Simulation summary

| Compound | Space group | System | Method | Volume per atom [Å³/atom] |
|---|---|---|---|---|
| BiGaInSb | #160 | - | r2SCAN+rVV10 | 33 |
| AuCu2Ge | #65 | - | DFT-r2SCAN | 16 |
| Nb2FeNiLaCa2SrO12 | #9 | - | DFT-r2SCAN | 12 |
| GaLa2Si | #11 | - | DFT-r2SCAN | 27 |
| Ni3MnFe2O8 | Imma | - | r2SCAN+U | 10 |
| Zr2Na3ClO6 | #8 | - | DFT-r2SCAN | 15 |
| Ir2CoS5 | #11 | - | r2SCAN+rVV10 | 17 |
| Rh3TaGe3 | #26 | treated as non-magnetic | DFT-r2SCAN | 15 |
| BiPtSrCs3 | #31 | - | DFT-r2SCAN | 44 |
| Rb8Ag2WS8 | C2 | - | DFT-r2SCAN | 36 |
| HgPtCs2 | #164 | - | DFT-r2SCAN | 41 |
| VCr3S8 | #194 | - | DFT-r2SCAN | 18 |
| BiIrO3 | C2/c | no spin | r2SCAN+rVV10 | 14 |
| Zn2FeHf | #160 | - | DFT-r2SCAN | 15 |
| WTi3N6 | #148 | - | DFT-r2SCAN | 11 |
| Nb3S4 | #12 | - | r2SCAN+rVV10 | 18 |
| MnRuO7S | #2 | - | HSE06+D3 | 14 |
| Zr9C8Sb2 | #187 | - | DFT-r2SCAN | 15 |
| CoPt2Te4 | Fd-3m | - | r2SCAN+rVV10 | 23 |
| Y2SrSe4 | #10 | - | DFT-r2SCAN | 30 |
| gallium(I) selenide (Ga2Se) | #148 | - | r2SCAN+rVV10 | 23 |
| CrMnBaO6 | #14 | - | r2SCAN+U | 15 |
| CaVO3 | P21/c | - | r2SCAN+U | 11 |
| Br3F5 | #8 | - | r2SCAN+rVV10 | 18 |
| Bi3Ru | #62 | - | r2SCAN+rVV10 | 27 |
| K5HfO3N | Pbca | - | DFT-r2SCAN | 21 |
| IrHgBa2O6 | #225 | - | r2SCAN+rVV10 | 15 |
| CsRb2I2 | P4/nmm | - | rev-vdW-DF2 | 62 |
| SnAl2As2 | #156 | - | r2SCAN+rVV10 | 24 |
| InMoO3 | P21/c | - | DFT-r2SCAN | 14 |
| CrSc2ZnO6 | #2 | - | r2SCAN+U | 11 |
| ZnGa2SiO6 | Aem2 | - | DFT-r2SCAN | 10 |